DFT results

harmonic transition-state theory on r2SCAN+rVV10//rev-vdW-DF2 gives the reaction AlH3(N(CH3)3)* → AlH3* + N(CH3)3* on Al/Ni-terminated NiAl(110) precovered with 3.7 (Cp) per nm² (1.64 nm² cell) (remark: the same calculation in rev-vdW-DF2 missed its lab check on clean surfaces' barriers; the layer rearranges into a higher form than its reference, and a lower one may exist; only an estimate, as no saddle converged; may be too fast, as any rise to the separated fragments isn't counted) a 200 °C forward rate constant, log10(k/s⁻¹) of 5.0, a 300 °C forward rate constant, log10(k/s⁻¹) of 6.6 and a 400 °C forward rate constant, log10(k/s⁻¹) of 7.8. HSE predicts that interstitial Ta in Mg3CdTe4 [P-43m] (an ordered alloy) has a shortest Ta–Te bond length, q = +3 of 2.96 angstrom, a shortest Ta–Te bond length, q = +2 of 3.04 angstrom, a shortest Ta–Cd bond length, q = +1 of 2.80 angstrom, a shortest Ta–Te bond length, q = 0 of 2.78 angstrom and a shortest Ta–Te bond length, q = -1 of 2.77 angstrom. PW6B95-D3(BJ)//ωB97X-D3(BJ) gives the gas-phase conversion of Pt(CH2CHCH2)2 to Pt(CH2CHCH2)Br via protonolysis by HBr with release of CH3CHCH2 (remark: the same calculation in ωB97M-V missed its lab check on activation energies) an enthalpy of activation at 298 K (singlet pathway, from separated reactants) of 53.7 kJ mol⁻¹. GGA-PBEsol gives a cluster of 6 antimony atoms on a bare (10-10)-oriented wurtzite ZnO substrate (lowest form found, unreacted with the surface) (remark: the same calculation in r2SCAN+rVV10 missed its lab check; a larger cell may hold a lower, longer shape) an Eb/n relative to isolated adatoms (positive = attractive) of 1.17 eV, an energy required to detach a single atom from the cluster onto the bare surface as an isolated adatom of 1.74 eV, an energy released per atom on forming the adsorbed cluster from free gas-phase atoms (positive if exothermic) of 3.01 eV, a dissociation energy into adsorbed 4-atom and 2-atom clusters of 0.64 eV and a dissociation energy into adsorbed 3-atom and 3-atom clusters of 1.17 eV. r2SCAN + one-dimensional multiphonon theory with HSE06 coupling predicts that Ni replacing Ti (Ni_Ti) in tetragonal TiSrO3 (net spin 1 μB at charge -1 and 2 μB at charge -2) (remark: one charge is never the lowest (negative U); depends on the cell's size; may include a distortion of the host itself; depends on where the coupling is taken; such values missed their lab check badly, and real capture can be far faster) has a direct non-radiative multiphonon capture cross-section for electrons at 300 K, defect initially in charge state -1 of 3.4e-16 cm². rev-vdW-DF2 gives the reaction RuCp2* → Ru(cyclo[CCHCHCHCH])(Cp)* + H* on Ru(10-15) precovered with 11.8 H per nm² (1.69 nm² cell) (remark: this method missed its lab check on clean surfaces' barriers) a transition-state energy relative to the gas-phase reactant of -1.79 eV. r²SCAN predicts that Zn2SnO4 (P4122), with 25% of Sn replaced by Sb (3.1 × 10^21 cm^-3) (periodic array of neutral dopants, at the undoped r2SCAN lattice, no spin-orbit coupling) (remark: not checked against measurements) has an EF relative to the CB edge (undoped host, rigid bands, equal number of added electrons) of 1.912 eV and a density of states at EF with the host bands unperturbed and EF shifted to give the same electron concentration of 3.6e+21 per eV per cm³. r2SCAN+rVV10//rev-vdW-DF2 predicts that the dissociation of adsorbed MoOCl3 into adsorbed MoCl3 and O on CH3-precovered Mo(110) (7.1 CH3 per nm²) (1.12 nm² cell) (remark: the same calculation in rev-vdW-DF2 missed its lab check on clean surfaces' barriers; the saddle has no imaginary mode on a rigid slab; the layer rearranges into a higher form than its reference, and a lower one may exist; further bonds break past the saddle) has a transition-state energy relative to the gas-phase reactant of -2.62 eV and a change in apparent activation energy relative to the clean surface, both measured from the gas phase of 2.57 eV. r²SCAN gives P at the Σ7 (321)[-111] symmetric tilt grain boundary in fcc Cu (substituting for Cu 0.7 Å from the boundary plane, one solute atom per 0.96 nm²) (remark: this method missed its lab check) an energy change on moving the solute from a substitutional site in bulk Cu to the segregation site of -0.65 eV. HSE06-D3(BJ)//r2SCAN+rVV10 gives the etch step F2(g) → F (on 1 O) + F (on 1 Ti) (F2 breaking its F-F bond) on adsorbate-free anatase TiO2(101) (1.16 nm² cell) (remark: not checked against measurements) an activation energy from the adsorbed state of 0.10 eV, a transition-state energy minus the sum of the isolated reactant energies of 0.01 eV, a reverse barrier height of 1.94 eV and an overall Ea (max. rise from any state to a later state) of 0.10 eV. HSE06 at r2SCAN's lattice predicts that the Al-C pair (Al_Hf–C_O) in ZrHfO4 [Pc, no. 7] (polar orthorhombic phase, Hf and Zr in alternate (001) planes, charge +3, at a 3-fold site of O, C1 symmetry, local vibrational mode: the highest of 3) (remark: its lab check passed, but had no case like this) has a harmonic frequency ω of 1428 cm-1. r²SCAN gives MgF2 [P4_2/mnm, no. 136] (rutile-type structure, in shear on (001) along [010], other stresses relaxed) (remark: on a k-mesh that may miss the band edges) a calculated Eg at 0% strain in shear of 8.10 eV, a calculated Eg at 1.4% strain in shear of 8.10 eV, a calculated Eg at 3.5% strain in shear of 8.09 eV, a calculated Eg at 7% strain in shear of 8.04 eV, a calculated Eg at 10.5% strain in shear of 7.96 eV and a calculated Eg at 14% strain in shear of 7.89 eV. ωB97X-D3(BJ) predicts that the gas-phase abstraction Si(CH3)3(N(CH3)2) + CF3 → Si(CH2)(CH3)2(N(CH3)2) + CHF3 has an entropy of the doublet transition state relative to the separated reactants at 298 K and 1 bar of -152.1 J/(mol K) and a ZPE(TS) − ΣZPE(isolated reactants) for the doublet path of -11.0 kJ mol⁻¹. rev-vdW-DF2//r2SCAN+rVV10 gives the reaction O-Ti(NMe2)3* + H2O → O-Ti(NMe2)2(OH)* + HNMe2 (co-reactant's ligand exchange; following O-H* + Ti(NMe2)4 → O-Ti(NMe2)3* + HNMe2; the grafted Ti is bonded to two O and one OH of the surface) on (001) surface of monoclinic ZrO2, hydroxylated with 7.5 bridging OH per nm² (1.07 nm² cell) (remark: r2SCAN+rVV10 missed its lab check on barriers; a higher saddle may lie on the way; a lower path may exist; the barrier may be largely the molecule's release from another site) an activation energy from the adsorbed state of 1.65 eV, an energy of the activated complex with the isolated reactants taken as zero of 0.86 eV and an activation barrier for the reverse reaction, starting from the adsorbed products of 2.39 eV. r2SCAN+rVV10 gives the etch step (*O)SiF3 + H2O(g) → *OH + SiF3(OH)(g) (H2O breaking the last Si-O back bond; once the site has reacted with 1 HF) on F-covered SiO2(0001) (α-quartz, 9.7 F/nm²) (1.44 nm² cell) a change in outward dipole moment per cell from the initial surface to the transition state of -0.14 e Å and a post-reaction outward dipole of the simulation cell minus that of the pre-reaction surface (any gas-phase product excluded) of 0.01 e Å. RPBE//r2SCAN+rVV10 predicts that the reaction F* + BF2* → BF3 (ligand's removal by a reducing agent's fragment; following BF3 → BF2* + F*; the grafted B is bonded to two Co of the surface) on Co(0001) surface, no adsorbates or surface termination groups (0.84 nm² cell) (remark: not checked against measurements) has an activation barrier of 0.40 eV and an Ea,rev (from adsorbed products) of 0.91 eV. rev-vdW-DF2 on r2SCAN+rVV10 geometries gives the reaction P=O + H2 → P(H)-OH of one molecule with one P=O bond in amorphous phosphosilicate with a 1:8 phosphorus-to-silicon atom ratio (represented by Si32P4O74) (at one 1.45 Å bond picked for a low transition state, with the attacked P bonded to 4 O, and the double bond's O to 1 P) (remark: barely checked against measurements; the glass is a bond-switching model; other bonds change too; probably about 0.2 eV too low, to judge by coupled cluster on molecules; the highest of 2 saddles; a higher saddle may lie on the way) a barrier height ΔE‡ relative to the infinitely separated molecule and glass of 1.67 eV and an ETS − E(lowest state of the molecule beside the bond) of 1.45 eV. GGA-PBEsol predicts that interstitial Al in 4H-SiC [P63mc] (4H polytype, charge +1) (remark: from a small supercell, whose images affect the defect strongly) has an Al–Si distance to the 2 nearest Si neighbors of 2.37 angstrom, a stretching force constant between aluminum and each of its 2 nearest silicon atoms of 9.2 eV/Å², an Al–Si distance (3rd to 4th nearest Si atoms) of 2.40 angstrom, an Al–Si bond-stretching force constant k (3rd–4th closest Si atoms) of 8.0 eV/Å², a distance between Al and its 5th closest Si neighbour of 2.45 angstrom and an Al–Si stretching force constant for the 5th nearest Si atom of 6.4 eV/Å². r2SCAN + T-matrix and Boltzmann transport gives K replacing Ga (K_Ga) in monoclinic Ga2O3 (octahedral Ga site, charge -2, no free-carrier scattering, 1e20 defects/cm³, averaged over directions) (remark: this method missed its lab check on dopants that give free carriers) a κL (300 K, defect mass perturbation only) of 18.4 W/m·K. GGA-PBEsol gives an adsorbed Mn monomer at a type-B step (triangular microfacet) on Re(0001) an adatom energy at the step bottom relative to the terrace of -0.618 eV. LDA predicts that perovskite KTaO3 with 2 Na for K in 8 formula units (one quasi-random cell, stress-free, space group P4/mmm, pseudocubic axes a ≤ b ≤ c) (remark: not checked against measurements) has a lattice parameter along the a axis of 3.948 angstrom, a b of 3.948 angstrom, a c lattice parameter of 3.948 angstrom, a volume per f.u. of 61.55 Å^3 and a mean interoctahedral B–X–B bond angle of 179.5 degrees. DD-PBE0 on HSE06 geometries predicts that Mg replacing Al (Mg_Al) in θ-Al2O3 (charge 0, spin 1/2, on the Al site with 6 O at a mean 1.93 Å, about C1 symmetry, nucleus: Al with 6 O at 1.87 to 1.96 Å, 1.96 Å from the atom with the most spin) (remark: HSE06, which gave the structure, may spread the hole too far) has an aluminum-27 nuclear quadrupole coupling eQV_zz/h of 4.97 MHz and a local spin population from Voronoi analysis of -0.006 electrons. r²SCAN gives Ca diffusion via vacancies in NiSi [Pnma, no. 62] (on Si's site, paired with a vacancy of Si, axes b < a < c) (remark: not checked against measurements; the host rearranges differently round the pair and the lone vacancy) an impurity–vacancy binding energy (positive if attractive) of 0.79 eV. PBEsol on HSE06 geometries gives Lu on Hf's site next to Sn on Hf's site in monoclinic HfO2 [P21/c] (charge +1, spin 1, about C1 symmetry, nucleus: Lu with 7 O at 2.19 to 2.38 Å, part of the defect, 2.23 Å from the atom with the most spin) a local spin population from Voronoi analysis of 0.024 electrons.